First-principles data

HISS run on Al5Ir [No. 47], (010)-plane biaxial strain: +2.4%, cell clamped out of plane (remark: without LO-TO splitting) finished: highest Γ-point phonon frequency = 399 cm-1
TPSS run on IrW3 [No. 223] finished: average volume per atom = 15.4 Å³ per atom
r2SCAN+SOC run on Sn2Si7C [R3m], -1.5% biaxial strain in the (0001) plane finished: N(E) within ~0.2 eV of EF = 0.105 states/eV per atom
PBEsol run on AcAlLi2SSe2Te [No. 1] finished: incompressibility = 45 GPa